Relaxed structures from a DFT study of the aqueous cleavage of the Si-N bond of Si(NHSiH3)(NH2)2-NHSiH3 (a cluster model of silicon nitride) by HO2⁻ (keeping its O-O bond); 3 further explicit waters

They can include metastable forms and fragments. Learned potentials proposed many of the starting structures.

The reactants' complex (19 H, 4 N, 5 O and 3 Si atoms, charge -1, singlet), relaxed in B3LYP-D4 in a continuum of water:
31
pbc="F F F"
N -2.143 -0.261 -0.789
Si -0.855 0.543 0.035
N -0.117 1.517 -1.194
N -1.496 1.309 1.44
Si -3.135 1.761 1.756
N 0.398 -0.495 0.599
Si 0.378 -1.444 2.046
O 1.682 -1.387 -1.886
O 1.464 -0.25 -2.791
O 3.968 -0.788 -0.867
O -0.718 -2.526 -2.034
O 2.894 1.09 0.864
H -2.863 -0.736 -0.246
H -2.567 0.189 -1.6
H 0.643 2.125 -0.886
H -0.74 2.06 -1.792
H -0.818 1.639 2.129
H -4.024 0.576 1.884
H -3.705 2.611 0.677
H -3.163 2.52 3.03
H 0.929 -0.911 -0.191
H 0.532 -0.584 3.248
H 1.514 -2.396 1.988
H -0.879 -2.222 2.223
H 0.898 0.365 -2.256
H 4.524 -0.474 -1.595
H 3.073 -1.048 -1.298
H -1.264 -1.814 -1.633
H 0.213 -2.153 -1.989
H 3.376 0.491 0.245
H 1.999 0.693 0.883

The products' complex (19 H, 4 N, 5 O and 3 Si atoms, charge -1, singlet), relaxed in B3LYP-D4 in a continuum of water:
31
pbc="F F F"
N 0.438 -2.528 0.374
Si 0.447 -0.768 0.291
N -0.988 -0.957 -1.188
N 1.479 0.023 -0.875
Si 3.072 0.581 -0.541
N -1.154 2.492 -0.422
Si -0.009 3.102 -1.543
O 1.458 0.265 2.597
O 1.787 -0.695 1.546
O -2.041 -3.242 1.559
O -3.036 -0.602 1.536
O -0.594 0.105 1.179
H 1.201 -2.938 0.911
H -1.148 -3.02 1.179
H -1.31 -0.031 -1.483
H -0.694 -1.456 -2.033
H 1.17 0.135 -1.837
H 3.55 1.245 -1.791
H 4.063 -0.49 -0.243
H 3.169 1.598 0.536
H -0.944 1.661 0.154
H -0.52 4.401 -2.059
H 0.267 2.254 -2.742
H 1.29 3.329 -0.862
H 0.349 -3.041 -0.503
H -2.491 -2.37 1.603
H -2.145 2.536 -0.654
H -3.289 -0.287 2.415
H -2.067 -0.293 1.405
H -1.809 -1.445 -0.824
H 0.5 0.436 2.312

An intermediate (19 H, 4 N, 5 O and 3 Si atoms, charge -1, singlet), relaxed in B3LYP-D4 in a continuum of water:
31
pbc="F F F"
N 1.624 0.428 -0.545
Si 0.315 -0.52 0.338
N 0.566 0.419 1.813
N 1.04 -2.114 0.169
Si 2.378 -2.585 -0.792
N -0.907 -0.07 -0.884
Si -2.113 -1.208 -1.392
O -1.105 -1.471 1.188
O -1.993 -0.712 2.057
O 0.994 3.071 -0.794
O -2.608 1.666 0.58
O -0.42 3.008 1.623
H 2.544 0.426 -0.101
H 1.773 0.165 -1.521
H 1.528 0.721 1.966
H 0.21 0.004 2.672
H 0.549 -2.881 0.625
H 2.239 -2.226 -2.232
H 3.675 -2.001 -0.349
H 2.506 -4.066 -0.71
H -0.552 0.507 -1.647
H -2.524 -0.801 -2.768
H -1.649 -2.617 -1.486
H -3.343 -1.179 -0.563
H -2.265 0.081 1.536
H 1.219 2.079 -0.707
H 0.397 3.123 -1.556
H -1.964 2.279 1.007
H -2.035 1.176 -0.063
H 0.022 3.227 0.771
H -0.1 2.068 1.769

An intermediate (19 H, 4 N, 5 O and 3 Si atoms, charge -1, singlet), relaxed in B3LYP-D4 in a continuum of water:
31
pbc="F F F"
N 0.487 -0.905 -1.277
Si -0.392 0.718 -0.36
N -1.909 -0.083 -0.671
N 0.492 1.718 -1.489
Si 0.335 3.427 -1.645
N 0.519 0.281 1.109
Si 2.191 0.708 1.288
O 0.732 -2.428 2.073
O -0.536 -3.157 1.938
O -0.661 -3.54 -0.58
O -2.512 -1.39 1.847
O -1.245 2.08 0.35
H 1.5 -0.935 -1.138
H 0.117 -1.814 -0.95
H -2.736 0.51 -0.688
H -1.988 -0.807 -1.382
H 1.13 1.288 -2.156
H 0.662 4.174 -0.402
H 1.31 3.855 -2.688
H -1.009 3.883 -2.092
H -0.013 0.532 1.947
H 2.695 0.17 2.578
H 2.965 0.101 0.176
H 2.46 2.172 1.278
H 0.34 -0.889 -2.29
H -0.603 -3.436 0.447
H -0.053 -4.26 -0.801
H -2.33 -0.947 0.983
H -1.761 -2.053 1.93
H 0.554 -1.548 1.655
H -0.741 2.574 1.01

An intermediate (19 H, 4 N, 5 O and 3 Si atoms, charge -1, singlet), relaxed in B3LYP-D4 in a continuum of water:
31
pbc="F F F"
N -1.411 -0.216 1.934
Si -0.791 0.623 0.548
N -1.829 1.584 -0.49
N 0.029 1.928 1.446
Si 1.489 2.706 1.009
N -1.474 -1.081 -0.591
Si -1.31 -2.709 0.081
O 0.849 -0.339 -1.497
O 0.741 0.243 -0.158
O 2.597 -1.235 1.223
O 2.268 -2.521 -1.302
O -0.195 1.722 -2.835
H -2.254 -0.78 1.901
H -1.308 0.22 2.847
H -1.995 2.529 -0.145
H -2.706 1.195 -0.83
H -0.43 2.279 2.285
H 1.612 3.947 1.831
H 1.539 3.126 -0.418
H 2.735 1.927 1.261
H -2.4 -0.931 -1.001
H -2.424 -2.953 1.023
H -1.386 -3.715 -1.011
H -0.005 -2.829 0.758
H -0.754 -0.952 -1.341
H 2.685 -1.869 0.482
H 1.924 -0.613 0.859
H 3.022 -2.407 -1.899
H 1.726 -1.665 -1.393
H 0.309 0.943 -2.465
H -0.855 1.843 -2.109

A reactant or product on its own (9 H, 3 N, 2 O and 2 Si atoms, singlet), relaxed in B3LYP-D4 in a continuum of water:
16
pbc="F F F"
N -0.102 -1.964 0.671
Si -0.268 -0.301 0.369
N -1.593 -0.04 -0.654
N 1.2 0.375 -0.196
Si 1.46 1.256 -1.666
O -0.536 0.644 1.765
O -1.674 0.124 2.511
H 0.803 -2.359 0.915
H -0.864 -2.507 1.073
H -1.819 -0.664 -1.424
H -2.053 0.863 -0.74
H 2.021 0.277 0.404
H 1.156 0.438 -2.869
H 0.618 2.478 -1.745
H 2.889 1.653 -1.702
H -1.238 -0.274 3.287
